{"formula": "Ir(C2H4)2Cp adsorbed on Ir(211)", "xc": "rev-vdW-DF2", "remark": "an adsorbate's ring lies on the surface, and has nearly left its metal; some starts fell apart, so it may be short-lived", "nearest surface Ir distance from adsorbate H [angstrom]": 1.96}